Ga<sub>3</sub>N<sub>2</sub>P(100) slab in C2, slab thickness = 10.1 Å | PBEsol | electron affinity (EA): 4.43 eV
ordered Hf<sub>0.25</sub>Ti<sub>0.75</sub>O<sub>2</sub> in Cm, neutral O vacancy defect (site 5 of 8), 36-site supercell, all Δμ = 0 relative to the elemental phases | WC (remark: doubtful: it includes the strain energy of another functional's geometry) | defect formation enthalpy ΔH<sub>f</sub>: 6.16 eV
beryllium selenide, nanosheet | PBEsol | electron affinity (EA): 2.73 eV
TiBr2 in C2/m, sheet, 4 layers | r2SCAN+rVV10+SOC | electron affinity (EA): 4.24 eV
aluminum oxide(001) slab in C2/c, slab thickness = 11.6 Å | sX-LDA (remark: doubtful: it includes the strain energy of another functional's geometry) | surface energy σ: 1.70 J m-2; vs expt.: Al2O3 (phase not stated): mean surface energy = 0.905 J/m² (face)
Tl<sub>3</sub>SeF(100) slab in P2<sub>1</sub>/m, slab thickness = 15.2 Å | HSE06 | electron affinity (EA): 2.82 eV
Cr<sub>2</sub>GaN in R3m | PET-OMat-S (machine-learned potential) | elastic tensor component C<sub>44</sub>: 96.22 GPa | ν<sub>H</sub>: 0.277 | longitudinal acoustic velocity (polycrystalline average): 6.085 km s⁻¹ | isotropic aggregate V<sub>S</sub>: 3.382 km s⁻¹ | Debye temperature Θ<sub>D</sub> from the average sound velocity: 500.6 K
Ni7Ag2 in P-31m | PBEsol+DMFT | highest long-lived on-site d-electron moment in the paramagnetic (PM) phase: 0.409 μ_B | maximum equal-time d-shell moment: 1.031 μ_B
Hf<sub>4</sub>ZnGaN<sub>2</sub> in P-6m2, substitutional Co on the Zn site, site fraction 1/4 | HSE06 (remark: doubtful) | substitution energy E<sub>sub</sub>: 1.65 eV
HfPtZn(100) slab in Cmcm, slab thickness = 6.5 Å | PBEsol | computed electronic band gap: 0.00 eV
Y<sub>3</sub>PtAl<sub>3</sub>Ge<sub>2</sub>(10-10) slab in P-62m, slab thickness = 12.0 Å | HISS+SOC | computed electronic band gap: 0.00 eV
AuSb<sub>3</sub>Se<sub>3</sub> in P2<sub>1</sub>/m, substitutional Sn on the Sb site (next to 2 Au and 3 Se), site fraction 1/12 | HISS | DOS within ~0.4 eV of E<sub>F</sub>: 0.260 states/eV per atom
HfNiSiGe in Pm | LDA | DOS within ~0.4 eV of E<sub>F</sub>: 0.275 states/eV per atom
CaNbRh<sub>2</sub>(110) slab in P4/mmm, slab thickness = 6.7 Å | r2SCAN+D3(BJ) | DOS within ~0.2 eV of E<sub>F</sub>: 0.838 states/eV per atom
IrCo in P-6m2 | r²SCAN | length of lattice vector a: 2.666 angstrom | unit cell dimension c: 4.187 angstrom | crystallographic density D<sub>x</sub>: 16.18 g/cc | mean nearest-neighbour distance: 2.598 angstrom | min. internuclear distance: 2.598 angstrom
V<sub>5</sub>Au in Cmmm, neutral Au-on-vanadium antisite (site 2 of 3), 24-site supercell | PBEsol | DOS within ~0.4 eV of E<sub>F</sub>: 1.038 states/eV per atom
Ag<sub>8</sub>Ga(110) slab in I4/mmm, slab thickness = 12.1 Å | rev-vdW-DF2 | work function Φ: 4.47 eV
MoFePtNi in I-4m2 | MACE-MPA-0 (machine-learned potential) | elastic tensor component C<sub>44</sub>: 137.5 GPa | ν<sub>H</sub>: 0.309
TiTaNb<sub>2</sub>Co<sub>12</sub> in R3m | r²SCAN | DOS within ~0.4 eV of E<sub>F</sub>: 0.883 states/eV per atom
Ta<sub>2</sub>Co<sub>2</sub>AlSb in I-42d, neutral Al vacancy defect, 24-site supercell, all Δμ = 0 relative to the elemental phases | LDA (remark: doubtful: it includes the strain energy of another functional's geometry) | defect formation enthalpy ΔH<sub>f</sub>: 5.61 eV
Cu<sub>2</sub>ZnCl<sub>4</sub> in I-42m | PBEsol+U | hole eff. mass (directional harmonic avg.): 1.518 m₀
CoNi<sub>2</sub>, (001)-cut slab, ~12 Å slab cut parallel to {111} of the cubic parent structure, with Pt occupying the outermost Ni sites | r²SCAN | DOS within ~0.2 eV of E<sub>F</sub>: 0.886 states/eV per atom | spin polarization P close to the Fermi level: -65.59 % | largest local spin magnetic moment μ<sub>spin</sub>: 2.070 μ_B
LiSrZnF6 in P312 | PBEsol | E<sub>f</sub>: -2.71 eV per atom
Au2Ag in I4/mmm, Cd substituting for Ag, 1 in 9 | r²SCAN | DOS within ~0.4 eV of E<sub>F</sub>: 0.272 states/eV per atom
La6In2Au10Ag3Ga9 in C2, middle pair | PBEsol | DOS within ~0.4 eV of E<sub>F</sub>: 0.546 states/eV per atom
YRhPtSi<sub>2</sub> in I-4m2, neutral Rh vacancy defect, 25-site supercell | optPBE-vdW | DOS within ~0.4 eV of E<sub>F</sub>: 0.480 states/eV per atom
Ba<sub>2</sub>SrZn<sub>2</sub>Ga<sub>2</sub>(11-20) slab in R-3m, slab thickness = 4.5 Å | optB88-vdW (remark: doubtful: it includes the strain energy of another functional's geometry) | surface energy σ: 0.60 J m-2
TiNbMnRu(110) slab in P4mm, slab thickness = 19.3 Å | HSE06 | DOS within ~0.2 eV of E<sub>F</sub>: 0.306 states/eV per atom
Ca<sub>3</sub>Mg<sub>4</sub>La in P4/mmm, neutral Ca vacancy defect (site 1 of 2), 32-site supercell | LDA | DOS within ~0.4 eV of E<sub>F</sub>: 0.912 states/eV per atom
Au4InSnSb2 in I4/mmm, Ag substituting for Au (next to 2 In, 2 Sb and 2 Sn), 1 in 16 | r2SCAN-L | DOS within ~0.4 eV of E<sub>F</sub>: 0.474 states/eV per atom
SrRhZn, (100) film, about 9 Å thick (on the ordered crystal's own axes), with Co for the outermost Rh | rMS-RPBEl | work function Φ: 2.85 eV
LaAg<sub>2</sub>Sn<sub>2</sub>(100) slab in I4/mmm, slab thickness = 6.8 Å | PBEsol (remark: doubtful) | DOS within ~0.2 eV of E<sub>F</sub>: 0.591 states/eV per atom